Simulation summary

SevenNet-l3i5 (machine-learned potential) gives a neutral Li interstitial in ZrSnS2Se2 (Pm) (24-atom cell, from the pure elements) (remark: doubtful: it includes the strain energy of another functional's geometry) a formation energy of -2.09 eV. HSE06 hybrid DFT predicts that neutral indium on the gallium site (InGa) (site 1 of 3) in trigonal InGa3SeS3 (No. 156) (32-atom cell) has a calculated widest gap near the Fermi level of 1.961 eV and a calculated gap between filled and empty levels of 1.961 eV. optB88-vdW gives the (11-20) facet of trigonal TiTaC (No. 156) (7.6 Å film) (remark: doubtful: it includes the strain energy of another functional's geometry) a surface energy of 3.16 J/m2. PBE+D3(BJ) predicts that a neutral vacant magnesium site (VMg) in monoclinic MgCd2ZnO4 (No. 6) (32-atom cell) has a net spin moment of the cell of 1.993 μB and a largest spin moment on one atom of 0.313 μB.